Simulation summary

According to r²SCAN, thortveitite (Sc2Si2O7) (C2/m) (remark: without LO-TO splitting) has a highest phonon wavenumber at q = 0 (without LO–TO splitting) of 1160 1/cm.

According to PBEsol, NaBrCl₂ (R-3m, No. 166) (remark: without LO-TO splitting) has a highest phonon wavenumber at q = 0 (without LO–TO splitting) of 276 1/cm.